Computed values

- Pr4O3I4 [Pmm2, no. 25], (012) face: r2SCAN+rVV10 (remark: perhaps lowered by a distortion) E_surf 0.55 J/m2
- LaNi2Zn3 [P6/mmm, no. 191], (20-21) face, spin polarisation off: r2SCAN E_surf 1.26 J/m2